DFT results

Crystal	Space group	System	Method	Remark	Result
FeCoPd2P2	P-4m2	-	PBEsol	-	density of states within about 0.4 eV of the Fermi level 0.610 states/eV per atom; shear modulus (Hill average) 70.67 GPa; Young's modulus (Hill average) 190.8 GPa; elastic constant C11 294.7 GPa; elastic constant C12 155.8 GPa; elastic constant C13 156.7 GPa
K2H2MnOF5	P21/m	neutral O vacancy, 44-atom cell	HSE06	not the ground state	calculated gap between filled and empty levels 3.162 eV; net spin moment of the cell 16 μB; largest spin moment on one atom 3.465 μB
Cd2SnGeAs4	I-42m, no. 121	neutral interstitial copper, 32 atoms per supercell	r²SCAN+SOC	-	density of states within about 0.4 eV of the Fermi level 0.131 states/eV per atom
LiB6C	Amm2, no. 38	neutral boron vacancy (site 2 of 5), 64-atom supercell, referenced to the pure elements	r²SCAN+rVV10	doubtful: it includes the strain energy of another functional's geometry	formation energy 5.43 eV
LaAl3O6	C2/c, no. 15	yttrium at the lanthanum position, 1 in every 4 substituted	HSE06	-	lattice constant a 10.79 Å; lattice constant b 8.838 Å; lattice constant c 6.156 Å; mean distance from the doped site to its 8 nearest neighbours 2.492 Å; change in volume per atom -1.728 %
YIn3Te4	R-3m	-	LDA	-	density of states within about 0.4 eV of the Fermi level 0.331 states/eV per atom
CaAuZn2	Cmcm	-	r2SCAN	-	density of states within about 0.2 eV of the Fermi level 0.523 states/eV per atom
AgBSe2	-	Ga substituting for B in a sheet, 1 in 8	MACE-MPA-0 (machine-learned potential)	-	substitution energy -0.86 eV